{"compound": "sphalerite-type CdTe", "system": "pair made of an In-on-Cd substitution and a vacant Cd site, charge -1, atom: Te with 3 Cd at 2.78 to 2.79 Å, 2.6 Å from the defect", "method": "r²SCAN ΔSCF", "remark": "such values missed their lab check, which had only other elements", "Te 3d core-level binding energy shift from the defect-free crystal [eV]": -0.76, "Te 3d initial-state CLS vs. defect-free bulk [eV]": -0.77, "screening contribution to the Te 3d binding-energy shift with respect to the pristine crystal [eV]": 0.01}
{"compound": "CuAu-I ordered In₀.₅Ga₀.₅As", "system": "pair made of a Be-on-Ga substitution and a Te-on-As substitution, In and Ga in alternate (001) planes (the real alloy is mostly random), charge 0, atom: Te with 1 Be at 2.56 Å, 1 Ga at 2.72 Å and 2 In at 2.84 Å, part of the defect", "method": "HSE06 ΔSCF on r²SCAN geometries", "remark": "such values missed their lab check, which had only other elements; one k-point can split like atoms by about 0.3 eV", "Te 3d XPS chemical shift vs. Te on the As site (q = +1) [eV]": -0.31}